{"formula": "GaAs5Se6Te3", "sg": "No. 156", "case": "biaxially strained by +3% in the (0001) plane", "xc": "r²SCAN+D3(BJ)", "strain perpendicular to the (0001) plane [%]": -3.586}
{"formula": "LaPdCuZn", "sg": "No. 160", "case": "biaxially strained by -1% in the (0001) plane", "xc": "r²SCAN", "strain perpendicular to the (0001) plane [%]": 1.120}
{"formula": "TaWN2", "sg": "No. 187", "case": "biaxially strained by -1.2% in the (0001) plane", "xc": "PBEsol", "strain perpendicular to the (0001) plane [%]": 0.681}
{"formula": "6R-TaSe2", "case": "biaxially strained by -0.5% in the (0001) plane", "xc": "r²SCAN+D3(BJ)", "strain perpendicular to the (0001) plane [%]": 0.203}
{"formula": "TiPt2S5Se", "sg": "No. 156", "case": "biaxially strained by +1% in the (0001) plane", "xc": "r²SCAN+D3(BJ)", "strain perpendicular to the (0001) plane [%]": -1.345}
{"formula": "BaPb3", "sg": "No. 166", "case": "biaxially strained by -0.8% in the (0001) plane", "xc": "r²SCAN", "strain perpendicular to the (0001) plane [%]": 0.476}
{"formula": "Ta4AuC2As", "sg": "P-6m2", "case": "-0.8% biaxial strain in the (0001) plane", "xc": "r²SCAN", "strain perpendicular to the (0001) plane [%]": 0.687}
{"formula": "HfPt2Se5Te", "sg": "No. 156", "case": "biaxially strained by -1.5% in the (0001) plane", "xc": "r²SCAN+rVV10", "strain perpendicular to the (0001) plane [%]": 2.251}
{"formula": "CePt2Zn3", "sg": "P6/mmm", "case": "-2% biaxial strain in the (0001) plane", "xc": "PBEsol", "strain perpendicular to the (0001) plane [%]": 1.940}
{"formula": "ordered W0.25Mo0.75Se2", "sg": "No. 187", "case": "biaxially strained by -2% in the (0001) plane", "xc": "HSE06+D3", "strain perpendicular to the (0001) plane [%]": 0.734}
{"formula": "YPd2Al", "sg": "P63/mmc", "case": "+2% biaxial strain in the (0001) plane", "xc": "r²SCAN", "strain perpendicular to the (0001) plane [%]": -1.931}
{"formula": "In5Ga3Se7S", "sg": "No. 156", "case": "biaxially strained by +0.8% in the (0001) plane", "xc": "HSE06+D3", "strain perpendicular to the (0001) plane [%]": -0.118}